Computed values

Formula & Space group & Case & Method & Remark & Result \\
\hline
AlKO6Ru2 & Imm2 & biaxially strained by -1% in the (001) plane & WC & doubtful: the average over energy may be far from the value at the Fermi level itself, and can even change the other way & D(E) averaged from about 0.2 eV below to about 0.2 eV above E_F 0.601 states/eV per atom \\
N3NbTiZr & I4mm & biaxially strained by -0.5% in the (001) plane & DFT-LDA & - & D(E) averaged from about 0.2 eV below to about 0.2 eV above E_F 0.428 states/eV per atom \\
HgZnSb & P4/nmm & - & rSCAN & doubtful & D(E) averaged from about 0.2 eV below to about 0.2 eV above E_F 0.268 states/eV per atom \\
Ag4La2PbZn & R-3m & - & GGA-PBEsol & - & D(E) averaged from about 0.2 eV below to about 0.2 eV above E_F 0.409 states/eV per atom \\
BGa3In & Pm-3m & - & r²SCAN & - & D(E) averaged from about 0.2 eV below to about 0.2 eV above E_F 0.442 states/eV per atom \\
GeSe2SnTe & R3m & - & vdW-DF-cx & - & D(E) averaged from about 0.2 eV below to about 0.2 eV above E_F 0.383 states/eV per atom \\
Heusler Fe2MnSi & - & -1% uniaxial strain parallel to [111] & GGA-PBE & - & D(E) averaged from about 0.2 eV below to about 0.2 eV above E_F 0.997 states/eV per atom; mean Fermi speed 1.328 10⁵ m/s; degree of spin polarisation around E_F 98.55 %; highest spin moment of any atom 2.412 μB \\
Mo2S4SeTaTe & - & 2D form & revPBE & - & D(E) averaged from about 0.2 eV below to about 0.2 eV above E_F 0.373 states/eV per atom \\